First-principles data

[PBEsol (partly with r2SCAN force constants) + T-matrix and Boltzmann transport] wurtzite GaN (P63mc), Pb on Ga's site, charge +1, no free-carrier scattering, 1e20 defects/cm³, averaged over directions (remark: the same calculation in r2SCAN missed its lab check on dopants that give free carriers; the defect's scattering is probably a little low; from a small supercell, whose images affect the defect strongly): k_L (T = 300 K, boundary scattering length 20 nm) = 16.2 W/(m·K), k_L (T = 300 K, boundary scattering length 100 nm) = 34.6 W/(m·K), k_L (T = 300 K, boundary scattering length 1000 nm) = 58.5 W/(m·K)
[PBEsol (partly with r2SCAN force constants) + T-matrix and Boltzmann transport] ZB indium phosphide, Pb dopant on an In site, defect charge +1, concentration 1e20 cm⁻³, carrier-phonon scattering not included (remark: the same calculation in r2SCAN missed its lab check on dopants that give free carriers; the defect's scattering is probably a little low): k_L (T = 300 K, boundary scattering length 20 nm) = 3.80 W/(m·K), k_L (T = 300 K, boundary scattering length 100 nm) = 8.40 W/(m·K), k_L (T = 300 K, boundary scattering length 1000 nm) = 15.9 W/(m·K)
[PBEsol (partly with r2SCAN force constants) + T-matrix and Boltzmann transport] 3C-SiC (F-43m), Pt on C's site, neutral, 1e20 defects/cm³ (remark: the same calculation in r2SCAN missed its lab check; from a small supercell, whose images affect the defect strongly): k_L (T = 300 K, boundary scattering length 20 nm) = 28.0 W/(m·K), k_L (T = 300 K, boundary scattering length 100 nm) = 57.9 W/(m·K), k_L (T = 300 K, boundary scattering length 1000 nm) = 85.5 W/(m·K)
[PBEsol (partly with r2SCAN force constants) + T-matrix and Boltzmann transport] α-alumina, Ga dopant on an Al site, -2 charge state, Ga relaxed off-center, excluding scattering by free carriers, orientationally averaged (remark: the same calculation in r2SCAN missed its lab check on dopants that give free carriers; the defect's scattering is probably a little low; may not be converged in the phonon mesh): κ_ph (T = 300 K, n_def = 1 × 10¹⁷ cm⁻³) = 36.4 W/(m·K), κ_ph (T = 300 K, n_def = 1 × 10¹⁸ cm⁻³) = 36.2 W/(m·K), lattice thermal conductivity (LTC) with 1 × 10^19 defects/cm^3 at T = 300 K = 34.2 W/(m·K), lattice contribution to the thermal conductivity at 300 K with 1 × 10²⁰ defects per cm³ = 25.0 W/(m·K), lattice thermal conductivity at 300 K for a defect concentration of 1 × 10²¹ cm⁻³ = 11.7 W/(m·K)
[PBEsol (partly with r2SCAN force constants) + T-matrix and Boltzmann transport] zinc-blende gallium arsenide, Au dopant on a Ga site, defect charge -2, concentration 1e20 cm⁻³, carrier-phonon scattering not included (remark: the same calculation in r2SCAN missed its lab check on dopants that give free carriers; the defect's scattering is probably a little low; from a small supercell, whose images affect the defect strongly): lattice thermal conductivity at 300 K with defect scattering from force-constant changes only = 23.6 W/(m·K)
[PBEsol (partly with r2SCAN force constants) + T-matrix and Boltzmann transport] ZnInGaO4 (R3m), Si on Zn's site, ordered model, charge +2, no free-carrier scattering, 1e20 defects/cm³, averaged over directions (remark: the same calculation in r2SCAN missed its lab check on dopants that give free carriers; the real, disordered material conducts heat much less well): lattice thermal conductivity at 300 K with defect scattering from the mass difference only = 22.3 W/(m·K)
[HSE06 (partly with r2SCAN force constants) + T-matrix and Boltzmann transport] β-silicon nitride (P63/m, No. 176), Ca dopant on a Si site, direction-averaged, q = -2, n_def = 1e20 cm⁻³, carrier-phonon scattering not included (remark: the same calculation in r2SCAN missed its lab check on dopants that give free carriers; this method makes the pure crystal's conductivity far too high): lattice thermal conductivity at 300 K with defect scattering from the mass difference only = 187 W/(m·K)
[r2SCAN + T-matrix and Boltzmann transport] B4 zinc oxide, C dopant on a Zn site, charge state +2, off-center C, free-carrier scattering neglected, defect concentration 1×10²⁰ cm⁻³, directionally averaged (remark: this method missed its lab check on dopants that give free carriers; the defect's scattering is probably a little low; rough, as an atom is too loosely held to be harmonic): k_L (T = 300 K, boundary scattering length 20 nm) = 7.11 W/(m·K), k_L (T = 300 K, boundary scattering length 100 nm) = 10.1 W/(m·K), k_L (T = 300 K, boundary scattering length 1000 nm) = 12.5 W/(m·K)
[r2SCAN + T-matrix and Boltzmann transport] alpha-Ga2O3 (R-3c), Sn on Ga's site, charge +1, no free-carrier scattering, 1e20 defects/cm³, averaged over directions (remark: this method missed its lab check on dopants that give free carriers; the defect's scattering is probably a little low): k_L (T = 300 K, boundary scattering length 20 nm) = 5.78 W/(m·K), k_L (T = 300 K, boundary scattering length 100 nm) = 8.94 W/(m·K), k_L (T = 300 K, boundary scattering length 1000 nm) = 13.2 W/(m·K)
[r2SCAN + T-matrix and Boltzmann transport] magnesium oxide (MgO) (Fm-3m, No. 225), Zn at an interstitial site, charge state +2, free-carrier scattering neglected (remark: this method missed its lab check on dopants that give free carriers; the defect's scattering is probably a little low): κ_ph (T = 300 K, n_def = 1 × 10¹⁷ cm⁻³) = 53.7 W/(m·K), κ_ph (T = 300 K, n_def = 1 × 10¹⁸ cm⁻³) = 53.1 W/(m·K), lattice thermal conductivity (LTC) with 1 × 10^19 defects/cm^3 at T = 300 K = 48.6 W/(m·K), lattice contribution to the thermal conductivity at 300 K with 1 × 10²⁰ defects per cm³ = 31.5 W/(m·K), lattice thermal conductivity at 300 K for a defect concentration of 1 × 10²¹ cm⁻³ = 11.9 W/(m·K)
[HSE06 (partly with r2SCAN force constants) + T-matrix and Boltzmann transport] wurtzite AlN (P63mc), C on Al's site, charge -1, C relaxed off the site, no free-carrier scattering, 1e20 defects/cm³, averaged over directions (remark: the same calculation in r2SCAN missed its lab check on dopants that give free carriers): lattice thermal conductivity at 300 K with defect scattering from the mass difference only = 297 W/(m·K)
[PBEsol (partly with r2SCAN force constants) + T-matrix and Boltzmann transport] zinc-blende boron phosphide, As dopant on a B site, 1 × 10²⁰ cm⁻³ defects in the +1 charge state, 1 unpaired electron each, excluding scattering by free carriers (remark: the same calculation in r2SCAN missed its lab check on dopants that give free carriers; leaves out scattering by the defect's spin or reorientation; from a small supercell, whose images affect the defect strongly): k_L (T = 300 K, boundary scattering length 20 nm) = 26.0 W/(m·K), k_L (T = 300 K, boundary scattering length 100 nm) = 56.0 W/(m·K), k_L (T = 300 K, boundary scattering length 1000 nm) = 89.4 W/(m·K)